Calculated properties

Crystal & Space group & System & Theory & Remark & Result \\
\hline
NiPdTe & Pnma, no. 62 & r2SCAN-optimized geometry with lattice parameters b < c < a & GGA-PBEsol & - & ballistic conductance per area (across the (111) plane) 0.500 ×10¹⁵ S/m² \\
B2 ScIr & Pm3̄m, no. 221 & relaxed using the r2SCAN functional & r²SCAN & - & ballistic conductance per area (across the (001) plane) 0.236 ×10¹⁵ S/m²; ballistic conductance per area (across the (110) plane) 0.256 ×10¹⁵ S/m²; ballistic conductance per area (across the (111) plane) 0.260 ×10¹⁵ S/m² \\
YCuAs₂ & P4/nmm, no. 129 & relaxed using the r2SCAN functional & GGA-PBEsol & - & ballistic conductance per area (across the (001) plane) 0.0913 ×10¹⁵ S/m²; ballistic conductance per area (across the (100) plane) 0.504 ×10¹⁵ S/m²; ballistic conductance per area (across the (110) plane) 0.434 ×10¹⁵ S/m²; ballistic conductance per area (across the (101) plane) 0.471 ×10¹⁵ S/m²; ballistic conductance per area (across the (111) plane) 0.419 ×10¹⁵ S/m² \\
hcp magnesium metal & P6₃/mmc, no. 194 & relaxed using the r2SCAN functional & GGA-PBEsol & - & ballistic conductance per area (across the (0001) plane) 0.790 ×10¹⁵ S/m²; ballistic conductance per area (across the (10-10) plane) 0.767 ×10¹⁵ S/m²; ballistic conductance per area (across the (11-20) plane) 0.777 ×10¹⁵ S/m²; ballistic conductance per area (across the (10-11) plane) 0.788 ×10¹⁵ S/m² \\
ZrGa₂ & Cmmm, no. 65 & r2SCAN cell and atomic positions, with b > c > a & r²SCAN + SOC & - & ballistic conductance per area (across the (111) plane) 0.419 ×10¹⁵ S/m² \\
hcp calcium & P6₃/mmc, no. 194 & - & r²SCAN & not checked against measurements & ballistic conductance per area (across the (0001) plane) 0.488 ×10¹⁵ S/m²; ballistic conductance per area (across the (10-10) plane) 0.424 ×10¹⁵ S/m²; ballistic conductance per area (across the (11-20) plane) 0.428 ×10¹⁵ S/m²; ballistic conductance per area (across the (10-11) plane) 0.455 ×10¹⁵ S/m²; ballistic conductance per area (mean over all planes) 0.457 ×10¹⁵ S/m² \\
LaAuSb & P63/mmc & r2SCAN structure & LAK & without dispersion, so weakly bound layers or chains may lie too far apart; its Fermi surface is small, so slight doping could change this greatly & ballistic conductance per area (across the (0001) plane) 0.0136 ×10¹⁵ S/m²; ballistic conductance per area (across the (10-10) plane) 0.0196 ×10¹⁵ S/m²; ballistic conductance per area (across the (11-20) plane) 0.0195 ×10¹⁵ S/m²; ballistic conductance per area (across the (10-11) plane) 0.0194 ×10¹⁵ S/m² \\
CaRhIn & Pnma, no. 62 & r²SCAN meta-GGA geometry, axes labelled c, a, b from longest to shortest & LAK & - & ballistic conductance per area (across the (001) plane) 0.468 ×10¹⁵ S/m²; ballistic conductance per area (across the (100) plane) 0.447 ×10¹⁵ S/m²; ballistic conductance per area (across the (010) plane) 0.530 ×10¹⁵ S/m²; ballistic conductance per area (across the (110) plane) 0.548 ×10¹⁵ S/m²; ballistic conductance per area (across the (101) plane) 0.446 ×10¹⁵ S/m²; ballistic conductance per area (across the (011) plane) 0.539 ×10¹⁵ S/m² \\
Sc₃OsC₄ & Immm, no. 71 & crystal structure from r²SCAN, cell edges a, b, c in order of increasing length & r²SCAN + SOC & - & ballistic conductance per area (across the (001) plane) 0.177 ×10¹⁵ S/m²; ballistic conductance per area (across the (100) plane) 0.299 ×10¹⁵ S/m²; ballistic conductance per area (across the (010) plane) 0.614 ×10¹⁵ S/m²; ballistic conductance per area (across the (110) plane) 0.444 ×10¹⁵ S/m²; ballistic conductance per area (across the (101) plane) 0.296 ×10¹⁵ S/m²; ballistic conductance per area (across the (011) plane) 0.582 ×10¹⁵ S/m² \\
Pd3Pb & Pm-3m & r2SCAN structure & LAK & - & ballistic conductance per area (across the (001) plane) 0.134 ×10¹⁵ S/m²; ballistic conductance per area (across the (110) plane) 0.141 ×10¹⁵ S/m²; ballistic conductance per area (across the (111) plane) 0.142 ×10¹⁵ S/m² \\
YNiGa₄ & Cmcm, no. 63 & r2SCAN cell and atomic positions, with b > c > a & LAK & - & ballistic conductance per area (across the (111) plane) 0.523 ×10¹⁵ S/m² \\
SrPb₃ & Pm3̄m, no. 221 & relaxed using the r2SCAN functional & r²SCAN & the lattice has imaginary phonons at 295 K in one or more functionals & ballistic conductance per area (across the (001) plane) 0.285 ×10¹⁵ S/m²; ballistic conductance per area (across the (110) plane) 0.297 ×10¹⁵ S/m²; ballistic conductance per area (across the (111) plane) 0.295 ×10¹⁵ S/m² \\
Pd2In3 & P-3m1 & r2SCAN structure & LAK & - & ballistic conductance per area (across the (0001) plane) 0.418 ×10¹⁵ S/m²; ballistic conductance per area (across the (10-10) plane) 0.532 ×10¹⁵ S/m²; ballistic conductance per area (across the (11-20) plane) 0.518 ×10¹⁵ S/m²; ballistic conductance per area (across the (10-11) plane) 0.509 ×10¹⁵ S/m² \\
Heusler LiAg₂In & - & - & GGA-PBEsol & not checked against measurements & ballistic conductance per area (across the (001) plane) 0.817 ×10¹⁵ S/m²; ballistic conductance per area (across the (110) plane) 0.787 ×10¹⁵ S/m²; ballistic conductance per area (across the (111) plane) 0.812 ×10¹⁵ S/m²; ballistic conductance per area (mean over all planes) 0.804 ×10¹⁵ S/m² \\
Y2CuGe6 & Amm2 & r2SCAN structure, axes b < a < c & r²SCAN + SOC & - & ballistic conductance per area (across the (111) plane) 0.314 ×10¹⁵ S/m² \\
ZrNiBi & F-43m & r2SCAN structure & r²SCAN & - & ballistic conductance per area (across the (001) plane) 0.535 ×10¹⁵ S/m²; ballistic conductance per area (across the (110) plane) 0.587 ×10¹⁵ S/m²; ballistic conductance per area (across the (111) plane) 0.615 ×10¹⁵ S/m² \\
TiNiSi-type LaPdSn & - & r²SCAN meta-GGA geometry, axes labelled c, a, b from longest to shortest & GGA-PBEsol & - & ballistic conductance per area (across the (001) plane) 0.308 ×10¹⁵ S/m²; ballistic conductance per area (across the (100) plane) 0.357 ×10¹⁵ S/m²; ballistic conductance per area (across the (010) plane) 0.438 ×10¹⁵ S/m²; ballistic conductance per area (across the (110) plane) 0.408 ×10¹⁵ S/m²; ballistic conductance per area (across the (101) plane) 0.349 ×10¹⁵ S/m²; ballistic conductance per area (across the (011) plane) 0.418 ×10¹⁵ S/m² \\
delafossite CoPdO2 & R-3m & r2SCAN structure & HSE & - & ballistic conductance per area (across the (0001) plane) 0.0328 ×10¹⁵ S/m²; ballistic conductance per area (across the (10-10) plane) 0.384 ×10¹⁵ S/m²; ballistic conductance per area (across the (11-20) plane) 0.414 ×10¹⁵ S/m²; ballistic conductance per area (across the (10-11) plane) 0.381 ×10¹⁵ S/m² \\
LiCaGe2 & Pnma & r2SCAN structure, axes b < a < c & HSE & - & ballistic conductance per area (across the (001) plane) 0.188 ×10¹⁵ S/m²; ballistic conductance per area (across the (100) plane) 0.206 ×10¹⁵ S/m²; ballistic conductance per area (across the (010) plane) 0.332 ×10¹⁵ S/m²; ballistic conductance per area (across the (110) plane) 0.331 ×10¹⁵ S/m²; ballistic conductance per area (across the (101) plane) 0.193 ×10¹⁵ S/m²; ballistic conductance per area (across the (011) plane) 0.323 ×10¹⁵ S/m² \\
antiperovskite La₃AlN & Pm3̄m, no. 221 & relaxed using the r2SCAN functional & GGA-PBEsol & without dispersion, so weakly bound layers or chains may lie too far apart & ballistic conductance per area (across the (001) plane) 0.366 ×10¹⁵ S/m²; ballistic conductance per area (across the (110) plane) 0.387 ×10¹⁵ S/m²; ballistic conductance per area (across the (111) plane) 0.400 ×10¹⁵ S/m² \\
K₄P₃ & Cmcm, no. 63 & crystal structure from r²SCAN, cell edges a, b, c in order of increasing length & r²SCAN & without dispersion, so weakly bound layers or chains may lie too far apart & ballistic conductance per area (across the (001) plane) 0.0549 ×10¹⁵ S/m²; ballistic conductance per area (across the (100) plane) 0.184 ×10¹⁵ S/m²; ballistic conductance per area (across the (010) plane) 0.0232 ×10¹⁵ S/m²; ballistic conductance per area (across the (110) plane) 0.168 ×10¹⁵ S/m²; ballistic conductance per area (across the (101) plane) 0.174 ×10¹⁵ S/m²; ballistic conductance per area (across the (011) plane) 0.0369 ×10¹⁵ S/m² \\
SrAuIn & Pnma, no. 62 & r²SCAN meta-GGA geometry, axes labelled c, a, b from longest to shortest & r²SCAN & - & ballistic conductance per area (across the (111) plane) 0.297 ×10¹⁵ S/m² \\
Mg2Ir5ZnB2 & P4/mbm & r2SCAN structure & HSE & - & ballistic conductance per area (across the (001) plane) 0.831 ×10¹⁵ S/m²; ballistic conductance per area (across the (100) plane) 0.412 ×10¹⁵ S/m²; ballistic conductance per area (across the (110) plane) 0.386 ×10¹⁵ S/m²; ballistic conductance per area (across the (101) plane) 0.807 ×10¹⁵ S/m²; ballistic conductance per area (across the (111) plane) 0.786 ×10¹⁵ S/m² \\
Ag₂BiO₃ & Pnna, no. 52 & crystal structure from r²SCAN, cell edges a, b, c in order of increasing length & r²SCAN + SOC & its Fermi surface is small, so slight doping could change this greatly & ballistic conductance per area (across the (001) plane) 0.0220 ×10¹⁵ S/m²; ballistic conductance per area (across the (100) plane) 0.0266 ×10¹⁵ S/m²; ballistic conductance per area (across the (010) plane) 0.0568 ×10¹⁵ S/m²; ballistic conductance per area (across the (110) plane) 0.0416 ×10¹⁵ S/m²; ballistic conductance per area (across the (101) plane) 0.0276 ×10¹⁵ S/m²; ballistic conductance per area (across the (011) plane) 0.0495 ×10¹⁵ S/m² \\
SrHg & Pm3̄m, no. 221 & relaxed using the r2SCAN functional & r²SCAN + SOC & - & ballistic conductance per area (across the (001) plane) 0.410 ×10¹⁵ S/m²; ballistic conductance per area (across the (110) plane) 0.455 ×10¹⁵ S/m²; ballistic conductance per area (across the (111) plane) 0.481 ×10¹⁵ S/m² \\
SrZnSb2 & Pnma & r2SCAN structure, axes b < c < a & HSE & without dispersion, so weakly bound layers or chains may lie too far apart; its Fermi surface is small, so slight doping could change this greatly & ballistic conductance per area (across the (111) plane) 0.0187 ×10¹⁵ S/m² \\
cubic Laves phase Al2La & Fd-3m & - & RPBE & not checked against measurements & ballistic conductance per area (across the (001) plane) 0.463 ×10¹⁵ S/m²; ballistic conductance per area (across the (110) plane) 0.454 ×10¹⁵ S/m²; ballistic conductance per area (across the (111) plane) 0.462 ×10¹⁵ S/m²; ballistic conductance per area (mean over all planes) 0.461 ×10¹⁵ S/m² \\
LiMgAuSn & F4̄3m, no. 216 & relaxed using the r2SCAN functional & r²SCAN & the lattice has imaginary phonons at 295 K in one or more functionals & ballistic conductance per area (across the (001) plane) 0.235 ×10¹⁵ S/m²; ballistic conductance per area (across the (110) plane) 0.235 ×10¹⁵ S/m²; ballistic conductance per area (across the (111) plane) 0.243 ×10¹⁵ S/m² \\
Pd2Al & Pnma & r2SCAN structure, axes b < a < c & r²SCAN + SOC & - & ballistic conductance per area (across the (001) plane) 0.633 ×10¹⁵ S/m²; ballistic conductance per area (across the (100) plane) 0.451 ×10¹⁵ S/m²; ballistic conductance per area (across the (010) plane) 0.604 ×10¹⁵ S/m²; ballistic conductance per area (across the (110) plane) 0.560 ×10¹⁵ S/m²; ballistic conductance per area (across the (101) plane) 0.509 ×10¹⁵ S/m²; ballistic conductance per area (across the (011) plane) 0.648 ×10¹⁵ S/m² \\
Ba₂Cd₃Bi₄ & Cmce, no. 64 & r2SCAN cell and atomic positions, with b > c > a & GGA-PBEsol & without dispersion, so weakly bound layers or chains may lie too far apart & ballistic conductance per area (across the (001) plane) 0.154 ×10¹⁵ S/m²; ballistic conductance per area (across the (100) plane) 0.294 ×10¹⁵ S/m²; ballistic conductance per area (across the (010) plane) 0.103 ×10¹⁵ S/m²; ballistic conductance per area (across the (110) plane) 0.277 ×10¹⁵ S/m²; ballistic conductance per area (across the (101) plane) 0.261 ×10¹⁵ S/m²; ballistic conductance per area (across the (011) plane) 0.147 ×10¹⁵ S/m² \\
SrSn & Cmcm, no. 63 & geometry optimized at the r²SCAN level, axis convention c < a < b & r²SCAN + SOC & - & ballistic conductance per area (across the (001) plane) 0.229 ×10¹⁵ S/m²; ballistic conductance per area (across the (100) plane) 0.174 ×10¹⁵ S/m²; ballistic conductance per area (across the (010) plane) 0.115 ×10¹⁵ S/m²; ballistic conductance per area (across the (110) plane) 0.175 ×10¹⁵ S/m²; ballistic conductance per area (across the (101) plane) 0.213 ×10¹⁵ S/m²; ballistic conductance per area (across the (011) plane) 0.218 ×10¹⁵ S/m² \\
MoPt2-type VNi₂ & - & - & RPBE & not checked against measurements & ballistic conductance per area (across the (111) plane) 1.28 ×10¹⁵ S/m²; ballistic conductance per area (mean over all planes) 1.07 ×10¹⁵ S/m² \\